Simulation summary

Task: estimate the PET-MAD-S 1.6 (machine-learned potential) result for a neutral Sn-site vacancy (VSn) (site 2 of 3) in SnSi3 in P3m1 (Si-rich case, periodic cell with 36 atoms).
Answer: ΔEf 3.62 eV

Q: What does r2SCAN-L give for a neutral S vacancy (site 1 of 3) in TaW3S3Se5 in Pm (24-atom cell, from the pure elements) (remark: doubtful: it includes the strain energy of another functional's geometry)?
A: The ΔEf is 3.00 eV.

Q: What does MACE-MPA-0 (machine-learned potential) give for a neutral O vacancy (4-fold site) in PtAgBi2O6 in R3 (30-atom cell, from the pure elements)?
A: The ΔEf is 1.85 eV.

Task: estimate the PBEsol result for a neutral Co vacancy in CeCo2P2 in I4/mmm (25-atom cell, from the pure elements).
Answer: ΔEf 1.06 eV

Task: estimate the PBEsol result for a neutral Mg-site vacancy (VMg) (site 1 of 2) in Mg4CdZnO6 in C2/m (24-atom host supercell, chemical potentials taken from the elemental phases).
Answer: ΔEf 7.91 eV

Task: estimate the BEEF-vdW result for a neutral O-site vacancy (VO) (site 4 of 8) in MgZn7O8 in R3m (48-atom host supercell, chemical potentials taken from the elemental phases) (remark: doubtful: it includes the strain energy of another functional's geometry).
Answer: ΔEf 3.47 eV

Task: estimate the r²SCAN result for a neutral Al vacancy in Y6Al2N in Fm-3m (36-atom cell, from the pure elements).
Answer: ΔEf 3.36 eV

Task: estimate the r²SCAN result for a neutral Mn vacancy in MnRu2As in P4/mmm (32-atom cell, from the pure elements).
Answer: ΔEf 1.42 eV

Q: What does PET-OMat-S (machine-learned potential) give for a neutral Sc-site vacancy (VSc) in MgSc2InN in P4/mmm (30-atom host supercell, chemical potentials taken from the elemental phases)?
A: The ΔEf is 2.87 eV.

Task: estimate the PBEsol+D3(BJ) result for a neutral Sn-on-Te antisite in AgSn2TeSe3 in R-3m (28-atom cell, from the pure elements) (remark: doubtful: it includes the strain energy of another functional's geometry).
Answer: ΔEf 0.64 eV

Q: What does r²SCAN give for the neutral N interstitial (N_i) in VPdNi4 in F-43m (24-atom host supercell, chemical potentials taken from the elemental phases)?
A: The ΔEf is 0.90 eV.

Q: What does HSE06 give for a neutral B-site vacancy (VB) in SrB2NbO6 in R-3 (30-atom host supercell, chemical potentials taken from the elemental phases) (remark: doubtful: it includes the strain energy of another functional's geometry)?
A: The ΔEf is -1.59 eV.

Task: estimate the r2SCAN+rVV10 result for neutral antisite Mn on the Fe sublattice (MnFe) in MnFeSi2 in P4/mmm (32-atom host supercell, chemical potentials taken from the elemental phases) (remark: doubtful: it includes the strain energy of another functional's geometry).
Answer: ΔEf -0.20 eV

Q: What does rev-vdW-DF2 give for a neutral Al-site vacancy (VAl) in Pd3Al in I4/mcm (Al-rich case, periodic cell with 32 atoms) (remark: doubtful: it includes the strain energy of another functional's geometry)?
A: The ΔEf is 3.78 eV.

Q: What does PET-OMat-S (machine-learned potential) give for neutral antisite Al on the Cu sublattice (AlCu) (site 2 of 2) in Ti2RhPtCu2Al2 in P-4m2 (32-atom host supercell, chemical potentials taken from the elemental phases)?
A: The ΔEf is -0.19 eV.

Task: estimate the MS-PBEl result for a neutral Pd-site vacancy (VPd) (next to 8 Mg and 6 Pd) in Mg2ScPd3 in P4/mmm (48-atom host supercell, chemical potentials taken from the elemental phases) (remark: doubtful: it includes the strain energy of another functional's geometry).
Answer: ΔEf 1.50 eV

Task: estimate the LDA result for a neutral As-site vacancy (VAs) in Ga2NAs in R3m (28-atom host supercell, chemical potentials taken from the elemental phases) (remark: doubtful: it includes the strain energy of another functional's geometry).
Answer: ΔEf 0.47 eV

Q: What does LDA give for a neutral N-site vacancy (VN) (next to 6 Y) in Y2Sc2GaN5 in R-3m (30-atom host supercell, chemical potentials taken from the elemental phases) (remark: doubtful: it includes the strain energy of another functional's geometry)?
A: The ΔEf is 4.32 eV.

Task: estimate the MACE-MPA-0 (machine-learned potential) result for a neutral Ta-site vacancy (VTa) in Li3TaO4 in C2/m (48-atom host supercell, chemical potentials taken from the elemental phases).
Answer: ΔEf 15.82 eV

Task: estimate the optPBE-vdW result for a neutral Y-on-K antisite (site 1 of 2) in K2YSbS4 in P2/m (32-atom cell, from the pure elements) (remark: doubtful: it includes the strain energy of another functional's geometry).
Answer: ΔEf 0.18 eV

Q: What does r²SCAN give for a neutral Hf-site vacancy (VHf) (next to 8 Cu) in Hf3RuCu2 in P4/mmm (24-atom host supercell, chemical potentials taken from the elemental phases)?
A: The ΔEf is 2.33 eV.

Task: estimate the HSE06 result for a neutral Y-site vacancy (VY) (site 2 of 2) in YNiB4 in I4/mmm (24-atom host supercell, chemical potentials taken from the elemental phases) (remark: doubtful: it includes the strain energy of another functional's geometry).
Answer: ΔEf 5.27 eV

Q: What does SevenNet-0 (machine-learned potential) give for a neutral Ru-site vacancy (VRu) (next to 6 Al and 3 U) in URuAl in P-62m (27-atom host supercell, chemical potentials taken from the elemental phases) (remark: doubtful: it relaxed to a cell whose proportions differ from the given one's by over 8%)?
A: The ΔEf is 1.29 eV.

Task: estimate the HSE06+D3(BJ) result for neutral antisite Se on the S sublattice (SeS) (site 8 of 8) in Hf5S8Se2 in P3m1 (45-atom host supercell, chemical potentials taken from the elemental phases) (remark: doubtful: it includes the strain energy of another functional's geometry).
Answer: ΔEf 0.49 eV

Q: What does PBEsol give for a neutral Zn-site vacancy (VZn) in ZnTiF6 in Fm-3m (32-atom host supercell, chemical potentials taken from the elemental phases) (remark: doubtful: a reported test of magnetic order or of stability may not show what is said of it)?
A: The ΔEf is 9.66 eV.

Task: estimate the r²SCAN result for a neutral Mg interstitial in Mg14InBi in P4/mmm (32-atom cell, from the pure elements).
Answer: ΔEf 2.01 eV

Task: estimate the optB88-vdW result for neutral antisite Te on the In sublattice (TeIn) (site 3 of 3) in InTe in C2/m (In-rich case, periodic cell with 36 atoms) (remark: doubtful: it includes the strain energy of another functional's geometry).
Answer: ΔEf 2.17 eV

Q: What does WC give for a neutral Cd interstitial in Cd3Hg3S5Te in P3m1 (36-atom cell, from the pure elements) (remark: doubtful: it includes the strain energy of another functional's geometry)?
A: The ΔEf is 0.82 eV.

Q: What does MACE-MPA-0+D3(BJ) (machine-learned potential) give for a neutral Cd-site vacancy (VCd) (site 5 of 7) in Cd7ZnSe5Te3 in P3m1 (48-atom host supercell, chemical potentials taken from the elemental phases)?
A: The ΔEf is 2.15 eV.

Task: estimate the r²SCAN result for a neutral In vacancy (next to 2 In, 6 Ni and 1 Sn) in Ni2InSn in Pmm2 (24-atom cell, from the pure elements).
Answer: ΔEf 1.80 eV

Task: estimate the PBEsol result for a neutral Mo-site vacancy (VMo) in C15 HfMo2 (Hf-rich case, periodic cell with 24 atoms).
Answer: ΔEf 3.16 eV

Q: What does r2SCAN+SOC give for the neutral N interstitial (N_i) in SrIr4Zn8 in C2/m (26-atom host supercell, chemical potentials taken from the elemental phases) (remark: doubtful: it includes the strain energy of another functional's geometry)?
A: The ΔEf is 1.34 eV.